formula; case; functional; remark; adsorption energy before reaction (negative if bound) [eV]; E_rxn (product vs. separated reactants) [eV]
hydrogen-passivated silicon (110) surface outside the reaction site; reaction GeCl4(g) → GeCl3* + Cl* (dissociative adsorption) at two bonded surface atoms (bare Si and bare Si), 1.25 nm² supercell; r²SCAN+rVV10; not checked against measurements; -0.38; -2.99